Calculations on Y6Ca2BaO12 (P-6, hexagonal) (300 K) with r²SCAN yield a cubic anharmonic force as a percentage of the harmonic force at classical thermal displacements of 15, a percent 4-phonon contribution to τ⁻¹ of heat-carrying phonons of 6 and a percentage of lattice thermal conductivity from wave-like tunnelling of 17.
Calculations on p-type conduction in CuBa2O2Cl (R-3m, rhombohedral) with HSE06 with spin–orbit coupling (remark: The holes are so heavy that they may hop rather than move in bands, which the calculation assumes) yield a thermoelectric power (TEP) at 600 K with doping of 1e+18 per cubic centimetre of 865 μV K⁻¹, a thermoelectric power (TEP) at 600 K with doping of 1e+19 per cubic centimetre of 667 μV K⁻¹, a thermoelectric power (TEP) at 600 K with doping of 1e+20 per cubic centimetre of 468 μV K⁻¹ and a thermoelectric power (TEP) at 600 K with doping of 1e+21 per cubic centimetre of 268 μV K⁻¹.
Calculations on Mn3CaCl8 (R-3m, rhombohedral) with r²SCAN+U+rVV10 yield a calcium phonon band centre of 195 cm-1, a manganese phonon band centre of 145 cm-1 and a chlorine phonon band centre of 172 cm-1.
With r²SCAN+rVV10, we obtain for CuYTe2 (P3m1, trigonal) a per-axis rms displacement of Y atoms from equilibrium at 0 K of 0.042 angstrom, a per-axis rms displacement of Cu atoms from equilibrium at 0 K of 0.052 angstrom and a per-axis rms displacement of Te atoms from equilibrium at 0 K of 0.038 angstrom.